According to LAK with a full core hole on r2SCAN geometries, an O atom (neighbours In at 2.07 Å (which has 5 O), In at 2.13 Å (6 O), In at 2.14 Å (5 O)) in amorphous indium-gallium oxide (3:1 In:Ga) (no defects, quench #8, broadening = 1 eV, energy calibrated to expt. ZnO peak) (remark: not checked against measurements; a learned potential made the glass) has an oxygen K-edge photoabsorption cross section at peak 1 of 4 of 0.98 Mb, a cross section at the 2nd of 4 maxima in the O K-edge NEXAFS of 0.54 Mb, a photoabsorption cross-section σ at the 3rd of 4 O K-edge peaks of 0.67 Mb and an absolute height of the 4th of 4 oxygen K-edge XAS peaks of 0.41 Mb.
At the r2SCAN + one-dimensional multiphonon theory with HSE06 coupling level, Au_Hf in ordered Hf0.5Zr0.5O2 (Pc) (M_tot = 0 μ_B at q = +1, M_tot = 1 μ_B at q = 0) (remark: the host also self-traps holes; near or past the s-wave limit, so it only shows fast capture; such values missed their lab check badly, and real capture can be far faster) shows a hole-capture cross section of the 0 charge state at 300 K, direct multiphonon process of 1.1e-14 cm².
According to ωB97M-V//r2SCAN+rVV10, the etch step *TiCl2 + *O + HF(g) + H2O(g) → *TiCl2-F + *O-H + H2O(g), where F is shared with Ti (HF splitting its H-F bond over TiCl2 and O, with H2O as the proton's relay) on TiO2(110) (rutile, chlorinated, terminal Cl: 2.6 nm⁻², bridging Cl: 2.6 nm⁻²) (site with one Ti having initial d(Ti–O) = 1.83, 1.84, 1.96, 2.01 Å and d(Ti–Cl) = 2.47, 2.50 Å, cell area 1.15 nm²) (remark: not checked against measurements; a barrierless path may exist; a higher saddle may lie on the way; includes the strain of a crowded layer; other bonds change too; sensitive to the slab's thickness; the barrier may be largely the molecule's release from another site; the product isn't quite the equation's; the saddle covers only a later part of the step; the saddle covers only part of the step) has an activation energy of the reverse reaction, measured from the adsorbed products of 0.33 eV.
According to r2SCAN ΔSCF on r2SCAN+rVV10 geometries, a surface Si atom (bonded to O and 2 Si, and to O of the adsorbate; 1.5 Å below the adsorbate-free surface's top heavy atom) beside reacted SO2 (inserted into a surface Si-Si bond) on Si(100)-(2×1):H,OH with one of each on every dimer and all OH along the same edge of the row (surface coverage 0.85 nm⁻²) (remark: its lab check passed, but had no case like this; the surface is metastable, as it has a lower form; other products may be lower) has a Si 2p3/2 binding energy (referenced to the vacuum level of the adsorbate-free surface, calibrated to one measured line) of 105.34 eV, a Si 2p3/2 core-level shift with respect to the substrate line of 1.77 eV, an initial-state contribution to the Si 2p3/2 core-level shift relative to the substrate peak of 1.07 eV and a final-state relaxation term in BE(Si 2p3/2) − BE(substrate Si 2p3/2) of 0.70 eV.
According to HSE06 on r2SCAN geometries, a Zn atom (bonded to 5 O; 2.64 Å from the defect) at interstitial H (charge +1; as a hydroxyl; nearest metals Zn at 2.4 Å, Zn at 2.5 Å, Zn at 2.5 Å, Zn at 2.6 Å and Zn at 2.6 Å) in amorphous indium-zinc oxide (1:5 In:Zn) (remark: such values missed their lab check; a learned potential made the glass; includes a lasting rearrangement of the glass) has a zinc-67 quadrupolar coupling C_Q of 15.7 MHz.
According to rev-vdW-DF2, the breakup of surface-bound CH3I into an adsorbed CH3 fragment and one iodine adatom on the scandium/silicon-terminated (010) face of ScSi (c the shortest axis, b the longest) (remark: not checked against measurements) has a reaction energy at infinite separation of the adsorbed species of -2.32 eV.
At the HSE06 at r2SCAN's lattice level, Te_As-Si_Al in zincblende aluminium arsenide (F-43m) (charge 0, C3v symmetry, local vibrational mode: the 3rd highest of 3, in a phonon gap) (remark: its lab check passed, but had no case like this) shows a vibrational wavenumber in the harmonic approximation using a cell with 64 sites and a single k point of 248 cm-1.
At the ωB97M-V//ωB97X-D3(BJ) level, the gas-phase dissociation V(O)Et3 → VEt3 + O (remark: not checked against measurements) shows a D_0 of 6.21 eV.
According to RPBE//r2SCAN+rVV10, the reaction YI* + F* + HI(g) → YI2* + HF(g) at a top Y atom (originally bonded to 8 F) on YF3(010) (1.66 nm² surface cell) (remark: not checked against measurements) has an energy change on ligand uptake of 0.55 eV.
At the r2SCAN with half a core hole level, an O atom (neighbours Ga at 1.84 Å (which has 4 O), Zn at 1.91 Å (4 O), Zn at 1.92 Å (5 O)) in amorphous phase of In-Ga-Zn-O with 3:2:1 cation stoichiometry (no defects, quench #4, broadening = 1 eV, energy calibrated to expt. ZnO peak) (remark: such values missed their lab check; a learned potential made the glass) shows a leading-edge position of the O K-edge XAS at σ_abs = 0.25 Mb of 532.35 eV, a centroid energy of the O K-edge absorption spectrum between 528 and 548 eV of 538.99 eV, an oxygen K-edge absorption peak energy (1st of 3 peaks) of 535.2 eV, an energy of the 2nd of 3 maxima in the oxygen K-edge X-ray absorption spectrum of 537.8 eV and an E_peak (O K-edge absorption, peak 3 of 3) of 542.7 eV.
According to r2SCAN+rVV10, a surface W atom (bonded to 10 W, and to N of the adsorbate; 0.1 Å above the adsorbate-free surface's top heavy atom; one of 2 alike) beside intact adsorbed NH2 on bare W(110) slab (surface coverage 0.88 nm⁻²) (remark: at best metastable, as a reacted form is lower) has a d_min(W–W) of 2.72 Å, a W-W bond length (max) of 3.20 Å and an interatomic distance of the W-N bond (substrate to adsorbate) of 2.17 Å.
According to RPBE//rev-vdW-DF2, SiH3Cl* → SiH3* + Cl* on Si-terminated TaSi2(10-12) with 11.8 Si/nm² preadsorbed (surface cell area 1.53 nm²) (remark: not checked against measurements) has a reaction energy at infinite separation of the adsorbed species of -1.31 eV.
At the RPBE//rev-vdW-DF2 level, the reaction PtF6(g) + 3 N2H4(g) → Pt(s) + 3 NHNH(g) + 6 HF(g) (remark: this method missed its lab check, putting depositions too far uphill) shows an E_elec(products) − E_elec(reactants) of -4.86 eV, a ΔG_rxn (200 °C, each gas at 1 bar) of -8.68 eV, a ΔG_rxn (300 °C, each gas at 1 bar) of -9.38 eV and a ΔG_rxn (400 °C, each gas at 1 bar) of -10.08 eV.
According to RPBE on r2SCAN geometries, V_Si migration in rhodium monosilicide (Pnma) (host-atom diffusion, axes chosen so that c > a > b) (remark: not checked against measurements; a lower path may be missing; activation energies built on it missed their lab check) has an Em along [010] of 1.11 eV and an upper bound on the barrier to 3D long-range migration, Em of 1.56 eV.
According to LAK with a full core hole on r2SCAN geometries, an O atom (neighbours Ga at 1.88 Å (which has 5 O), In at 2.07 Å (5 O), In at 2.22 Å (6 O); 3.53 Å from the defect) at an O vacancy (charge +2; the missing O was bonded to 2 In and 1 Ga; nearest metals Ga at 2.6 Å, In at 2.6 Å, In at 2.8 Å, In at 3.2 Å and In at 3.4 Å) in amorphous In-Ga oxide (In:Ga = 2:1) (remark: such values missed their lab check; a learned potential made the glass; includes a lasting rearrangement of the glass) has a shift in the O K-edge absorption threshold with respect to the same atom without the defect of -0.43 eV and a change in oxygen K-edge X-ray absorption centroid energy from that of the same atom without the defect of -0.08 eV.
According to HSE06 on r2SCAN geometries, an In atom (bonded to 6 O; to 5 O without the defect; 3.92 Å from the defect) at interstitial H (charge -1; as H on metal; nearest metals Zn at 1.5 Å, Zn at 1.8 Å, Zn at 1.9 Å, Zn at 2.9 Å and Zn at 3.4 Å) in amorphous phase of In-Ga-Zn-O with 2:1:3 cation stoichiometry (remark: such values missed their lab check, which had only other elements; a learned potential made the glass; usually not the lowest form at this charge; includes a lasting rearrangement of the glass) has a C_Q (e²qQ/h) of ¹¹⁵In of 321 MHz.